Calculated properties

Calculations on P_As in As1 B1 Nb2 in P6_3/mmc, hexagonal (1 in every 8 substituted) with HSE06 yield a density of electronic states g(E) within roughly 0.4 eV on either side of the Fermi level of 0.230 states/eV per atom.

With MACE-MPA-0 (machine-learned potential), we obtain for Nb_Mo (site 2 of 3) in ordered W0.25Mo0.75S1.75Te0.25 in Pm, monoclinic (1 in every 12 substituted) (remark: doubtful: it includes the strain energy of another functional's geometry) a substitutional energy of -0.4 eV.

With LDA, we obtain for Ge1 O4 Ti1 in Pmc2_1, orthorhombic a calculated largest eigenvalue gap in the neighborhood of the Fermi level of 2.617 eV and a calculated gap between the highest occupied and lowest unoccupied levels of 2.617 eV.

Calculations on Sb_Si (3-fold site) in C3 Ge1 Si2 in Cm, monoclinic (1 in every 12 substituted) with r²SCAN yield a unit-cell parameter a of 10.56 Å, a b-axis length of 3.160 Å, a unit-cell parameter c of 4.641 Å, an average of the 3 shortest interatomic distances from the doping site of 2.148 Å and a relative change in volume per atom of 2.469 %.

With LDA, we obtain for V_O⁰ (3-fold site) in Hf3 O8 Si1 in P-43m, cubic (48-atom supercell, elemental reference states) (remark: doubtful: it includes the strain energy of another functional's geometry) an E_form of 7.1 eV.

With N12-SX, we obtain for a (010)-oriented surface of ordered Cd0.2Zn0.8Se0.6Te0.4 in Imm2, orthorhombic (t_film = 6.3 Å) a calculated min. direct gap of 2.125 eV.

Calculations on V_Np⁰ in Cu1 Np1 O1 P1 in P4/nmm, tetragonal (32-atom supercell, elemental reference states) with r²SCAN (remark: doubtful: it includes the strain energy of another functional's geometry) yield an E_form of 5.6 eV.

Calculations on V_Sr⁰ (site 1 of 2) in Ca1 Sn1 Sr2 Te4 in P2/m, monoclinic (32-atom supercell, elemental reference states) with r²SCAN yield an E_form of 4.9 eV.

With optB86b-vdW, we obtain for Ni4Cu3Zn in I4/mmm a density of electronic states g(E) within roughly 0.4 eV on either side of the Fermi level of 1.330 states/eV per atom.

Calculations on Ca_La in ordered LaPt2Ga1.5Al0.5 in P-4m2, tetragonal (1 in every 8 substituted) with r²SCAN yield a unit-cell parameter a of 4.272 Å, a unit-cell parameter c of 10.61 Å, an average of the 16 shortest interatomic distances from the doping site of 3.324 Å and a relative change in volume per atom of -0.687 %.

With rVV10, we obtain for Mn_Sb (6-fold site) in Sb4 Te7 Y1 in P-3m1, trigonal (1 in every 12 substituted) a unit-cell parameter a of 4.404 Å, a unit-cell parameter c of 24.05 Å, an average of the 6 shortest interatomic distances from the doping site of 2.951 Å and a relative change in volume per atom of -1.847 %.

Calculations on a neutral Se-on-S antisite (site 3 of 5) in Pb7S5SeTe in Cm (42-atom cell, from the pure elements) with PET-MAD-S 1.6 (machine-learned potential) yield an E_form of 0.1 eV.

Calculations on a neutral Ga vacancy in Ba2GaAl in R3m (28-atom cell) with HSE06 yield a density of electronic states g(E) within roughly 0.4 eV on either side of the Fermi level of 0.726 states/eV per atom.

Calculations on Al2 In1 N6 Sc3 in P2/m, monoclinic with B3LYP yield a calculated largest eigenvalue gap in the neighborhood of the Fermi level of 2.432 eV and a calculated gap between the highest occupied and lowest unoccupied levels of 2.432 eV.

With PET-MAD-S 1.6 (machine-learned potential), we obtain for Vac_Hf⁰ in ordered Hf0.5Zr0.5V2 in F-43m, cubic (24-atom supercell, elemental reference states) an E_form of 3.8 eV.

With vdW-DF-cx, we obtain for WC-type NbN a density of electronic states g(E) within roughly 0.4 eV on either side of the Fermi level of 0.156 states/eV per atom.

With HSE06, we obtain for a (11-20)-oriented surface of Li1 Na1 Te2 Zn1 in P3m1, trigonal (t_film = 11.0 Å) a mean nearest-neighbour distance of 2.736 Å, a film thickness measured between the outermost atomic centers of 9.534 Å and a smallest interatomic separation of 2.552 Å.

Calculations on Mg2 Rh1 in I4/mcm, tetragonal with optB88-vdW yield a density of electronic states g(E) within roughly 0.4 eV on either side of the Fermi level of 0.417 states/eV per atom.

Calculations on a thin (100)-oriented layer of Bi3 Pd2 Sr2 (slab thickness of about 11 Å, indexed in the ordered cell, Bi atoms nearest the surface replaced with P) with r²SCAN (remark: doubtful) yield a work function φ of 2.9 eV.

Calculations on a two-dimensional (2D) nanosheet of Pd1 Te6 V2 with LDA yield a density of electronic states g(E) within roughly 0.4 eV on either side of the Fermi level of 0.534 states/eV per atom.

Calculations on In2 N15 Sc12 Si1 Y2 in P-1, triclinic with r²SCAN yield a unit-cell parameter a of 5.677 Å, a b-axis length of 8.682 Å and a unit-cell parameter c of 8.705 Å.

Calculations on a (100)-oriented surface of Au1 Br6 Cs2 Cu1 in I4/mmm, tetragonal (t_film = 3.8 Å) with HSE06 yield a calculated E_gap of 1.5 eV.

Calculations on Hg_Zn in Sn3 Zn1 Zr5 in P6_3/mcm, hexagonal (1 in every 4 substituted) with r²SCAN yield a density of electronic states g(E) within roughly 0.4 eV on either side of the Fermi level of 0.694 states/eV per atom.

With PBEsol, we obtain for vanadium on the Cu site in stannite-type Cu2HgSnTe4 (1 in every 8 substituted) (remark: doubtful: the moment doesn't fit the electron count, so bands are partly filled on this k-mesh) a calculated gap between the highest occupied and lowest unoccupied levels of 0.000 eV.

With rigid-ion Morse (force field), we obtain for O3 Si1 Sr1 in Pna2_1, orthorhombic a Hill-averaged shear modulus GH of 13.82 GPa, a Young's modulus (Voigt–Reuss–Hill average) of 37.51 GPa, a Hill-averaged Poisson ratio of 0.357, an aggregate compressional wave velocity VP of 4.534 km/s, a transverse wave speed cT in a polycrystalline solid of 2.136 km/s and a Debye temperature from elastic wave velocities of 273.4 K.

Calculations on Al1 N5 P1 Sc2 Y3 in P1, triclinic (dopants on mutually distant sites) with HSE06 (remark: doubtful: it includes the strain energy of another functional's geometry) yield an energy change ΔE on forming the pair from isolated defects of 0.364 eV.

Calculations on Ca2AgGaN in P21/m with N12 (remark: doubtful: it includes the strain energy of another functional's geometry) yield a heat of formation of -0.4 eV atom⁻¹.

With r²SCAN, we obtain for a (110)-oriented surface of Nb6 Ru7 Ta1 in C2/m, monoclinic (t_film = 8.5 Å) a work function φ of 4.2 eV.

Calculations on V_Mg⁰ (site 2 of 2) in ordered Mg0.5Cd0.25Zn0.25O in P4/mmm, tetragonal (32-atom supercell, elemental reference states) with MS0 (remark: doubtful: it includes the strain energy of another functional's geometry) yield an E_form of 6.9 eV.

With PET-OMAD-S (machine-learned potential), we obtain for a neutral Bi vacancy (site 1 of 2) in Sc4AsBi3 in Cmmm (32-atom cell, from the pure elements) an E_form of 2.2 eV.

Calculations on Hf4 N5 in I4/m, tetragonal with r²SCAN yield a volume of 12 A^3/atom.

Calculations on a (10-10)-oriented surface of Mn4 Nb1 Zr1 in P-3m1, trigonal (t_film = 12.5 Å) with r²SCAN yield a work function φ of 3.9 eV.